{"compound": "(Al + F)-doped rutile TiO2 (8-f.u. cell, 1 Ti replaced with Al, 1 O replaced with F)", "system": "lowest arrangement found, (110) film at 0% biaxial strain, space group Cm, the ideal rutile cell's axes a ≤ b", "method": "PBEsol on r²SCAN+rVV10 geometries", "remark": "not checked against measurements", "average Born effective charge of O along the a axis [e]": -2.83, "average Born dynamical charge of O along b [e]": -2.83, "average Born effective charge of O along the c axis [e]": -3.37, "average Born effective charge of F along the a axis [e]": -1.57, "average Born dynamical charge of F along b [e]": -1.57, "average Born effective charge of F along the c axis [e]": -1.69}